[r2SCAN+rVV10] MgK4Cl6 in R-3c: field gradient Vzz (Mg) = -0.02 ×10²¹ V/m², field gradient's asymmetry (Mg) = 0.00, quadrupole coupling size (Mg) = 0.095 MHz, highest NQR line (Mg) = 0.028 MHz, field gradient Vzz (Cl) = 4.07 ×10²¹ V/m², field gradient's asymmetry (Cl) = 0.31